Within r2SCAN with independent particles and G0W0's gap, where absorption reaches 1 per μm, magnesium indium selenide (MgIn2Se4) (space group R-3m) (gap: G0W0, wavelength: 589, thickness: 500) is found to have a photon energy at which absorption reaches 1 per μm of 1.91 eV. Ba4CaS5 (space group R-3m) (gap: HSE06, wavelength: 589, thickness: 500) was studied in r2SCAN+rVV10 with independent particles and HSE06's gap, where absorption reaches 1 per μm (remark: by direct transitions alone, 0.29 eV above the indirect gap), where its photon energy at which absorption reaches 1 per μm equals 3.31 eV. Within r2SCAN+rVV10 with independent particles and HSE06's gap, where absorption reaches 1 per μm, K3Ca2Y3Se8 (space group Pm) (gap: HSE06, wavelength: 589, thickness: 500) is found to have a photon energy at which absorption reaches 1 per μm of 2.98 eV. lanthanum tungsten nitride (LaWN3) (space group Pna21) (gap: G0W0, wavelength: 589, thickness: 500) was studied in r2SCAN with independent particles and G0W0's gap, where absorption reaches 1 per μm (remark: 0.33 eV above the gap), where its photon energy at which absorption reaches 1 per μm equals 1.73 eV.